Calculated properties

compound; space group; case; functional; remark; specific surface energy [J m-2]
CuInTe2; I-42d; (110) surface; r2SCAN; -; 0.3
LiBaSb; No. 194; (10-12) facet; r2SCAN+rVV10; -; 0.7
Ge3As2Te6; No. 166; (0001) facet; r2SCAN; -; 0.0
CdGa4As4S; No. 160; (11-26) facet; r2SCAN; may be polar; 0.9